DFT results

According to r²SCAN, MgSiPSb [No. 24] (on the lattice of MgSiPAs) has a lowest optical-branch frequency at the BZ center (negative for an imaginary mode) of 52.79 cm⁻¹.
At the PBEsol level, BaPbSe2 [No. 166] (remark: without LO-TO splitting) shows a highest phonon wavenumber at q = 0 (without LO–TO splitting) of 141 cm⁻¹.
At the r²SCAN level, BaIn2P2 [No. 194] shows a lowest optical-branch frequency at the BZ center (negative for an imaginary mode) of 34.16 cm⁻¹, an average lattice thermal conductivity at room temperature of 7.191 W/(m·K), a κph(300 K) perpendicular to the c axis of 8.270 W/(m·K), a κL along the c axis at room temperature of 5.034 W/(m·K) and an average κL at room temperature (isotopically pure) of 7.236 W/(m·K).
According to r²SCAN, rock-salt GaN [Fm-3m] has an a of 4.217 Å, a crystallographic density Dx of 7.416 g/cc and an average distance from each atom to its closest neighbor of 2.108 Å. When GaN (zincblende, wurtzite) is measured, the density is 6.1 g/cm³ (300 K).
At the PBEsol level, Pb2ZnSnSe4 [No. 166] (remark: without LO-TO splitting) shows a highest phonon wavenumber at q = 0 (without LO–TO splitting) of 160 cm⁻¹.
At the PBEsol level, Co2Al3 [No. 164] shows an average DOS within approximately ±0.2 eV of the Fermi level of 0.781 states/eV per atom, an arithmetic mean of the Voigt and Reuss shear moduli of 84.79 GPa, a Young's modulus (Voigt–Reuss–Hill average) of 214.0 GPa, a single-crystal elastic constant C11 of 259.4 GPa, a single-crystal elastic constant C12 of 107.2 GPa and a single-crystal elastic constant C13 of 76.37 GPa.
According to r²SCAN, Sr4Ag [No. 221] has an E_form of -0.09 eV per atom.
At the HSE06 level, SrVF6 [No. 166] (on the lattice of BaVF6) shows a net magnetization of 0.12 μB per atom.
According to rVV10, LaFClI [No. 160] (+1.5% biaxial strain in the (0001) plane) has a theoretical direct gap Eg,dir of 2.808 eV.
According to PBEsol, WSi [No. 129] (remark: without LO-TO splitting) has a highest phonon wavenumber at q = 0 (without LO–TO splitting) of 385 cm⁻¹.
At the PBEsol level, Sr2Sc [No. 166] shows an average volume per atom of 38.9 A^3/atom.
According to r²SCAN, RbLiZrF6 [P312] has a theoretical direct gap Eg,dir of 7.855 eV.
According to HSE06, PdZnF6 [No. 148] has a theoretical direct gap Eg,dir of 3.732 eV.
At the r2SCAN+D3(BJ)-ATM level, Al2Ga2N3P [No. 8] shows an average volume per atom of 12.8 A^3/atom.
According to DSH+SOC, half-Heusler TiPtGe [F-43m] has a theoretical direct gap Eg,dir of 2.332 eV.
At the PBEsol level, Cs2K2Mg4Sb3As [No. 107] (remark: doubtful) shows an orientationally averaged electronic relative permittivity εr,∞ of 7.746 and a zero-frequency electronic refractive index (directional average) of 2.783.
According to WC, Pd2PtIn3 [No. 164] has a bulk modulus K of 138 GPa.
At the PBEsol level, HfZr2Cu [No. 123] shows an average volume per atom of 19.3 A^3/atom.
According to PBEsol, NiHf [No. 11] has an average volume per atom of 15.7 A^3/atom.
At the optB88-vdW level, TiIrGe [No. 187] (-1.5% uniaxial strain along [0001]) shows an average volume per atom of 15.2 A^3/atom.
At the PBEsol level, SrLaGa4 [No. 119] (on the lattice of SrLaSi4) shows a bulk resistivity × MFP, c direction of 10.76 10⁻¹⁶ Ω m².
At the r²SCAN level, Al3AsSb2 [No. 25] shows an E_form of -0.36 eV per atom.
According to r²SCAN, RbKAuAs [No. 40] (at 1.5 GPa) has an a of 6.187 Å, a cell parameter along the b axis of 7.618 Å, a unit-cell edge length c of 9.993 Å, a crystallographic density Dx of 5.590 g/cc, an average distance from each atom to its closest neighbor of 2.940 Å and a shortest bond length from Au to its first coordination sphere of 2.499 Å.
At the LAK level, HfIrGa [No. 216] shows a theoretical E_gap of 0.00 eV.
According to HSE06, Li2GaF5 [No. 123] has a lowest optical-branch frequency at the BZ center (negative for an imaginary mode) of -287.6 cm⁻¹.
At the PBEsol level, GeSi3 [No. 10] shows a theoretical E_gap of 0.35 eV.
According to HLE17, In4NAs3 [Amm2] has a theoretical E_gap of 0.00 eV.
At the r²SCAN level, Ni3S [No. 63] shows an average DOS within approximately ±0.2 eV of the Fermi level of 0.827 states/eV per atom.
According to LDA, BiTeS2 [No. 5] (remark: doubtful: the gap is so narrow that the bands may be inverted) has a harmonic mean of the directional hole effective masses of 0.483 m₀.
According to r²SCAN, HfC2 [P6/mmm] has an average DOS within approximately ±0.2 eV of the Fermi level of 0.261 states/eV per atom and a Fermi-surface average of vF of 9.361 10⁵ m/s.
According to MS0, Mg3Y6Al2In [No. 71] has an average DOS within approximately ±0.4 eV of the Fermi level of 0.544 states/eV per atom.
According to HSE03+SOC, CaTiIr [No. 129] has an average DOS within approximately ±0.2 eV of the Fermi level of 0.881 states/eV per atom.